Computed values

| formula | space group | functional | result |
|---|---|---|---|
| CaSb2S4 | C2 | r2SCAN+rVV10 shifted to the HSE06 gap | long-wavelength index of refraction 2.76; optical dielectric constant 7.64; RI at 589 nm 3.05; Δn (long-wavelength limit) 0.269; optical birefringence at 589 nm 0.369; direct absorption edge (α = 1 μm⁻¹) 2.67 eV |
| Rb3La2CeS6 | C2/m, no. 12 | r2SCAN+rVV10 shifted to the HSE06 gap | long-wavelength index of refraction 1.98; optical dielectric constant 3.91; RI at 589 nm 2.03; Δn (long-wavelength limit) 0.086; optical birefringence at 589 nm 0.098; νd 26 |
| C9H13ClN2O5 | P-1, no. 2 | r2SCAN+rVV10 shifted to the HSE06 gap | long-wavelength index of refraction 1.68; optical dielectric constant 2.82; RI at 589 nm 1.71; Δn (long-wavelength limit) 0.217; optical birefringence at 589 nm 0.244; νd 30 |
| KCrSnS4 | Pm | r2SCAN shifted to the HSE06 gap | long-wavelength index of refraction 2.40; optical dielectric constant 5.77; RI at 589 nm 2.61; Δn (long-wavelength limit) 0.293; optical birefringence at 589 nm 0.432; direct absorption edge (α = 1 μm⁻¹) 2.64 eV |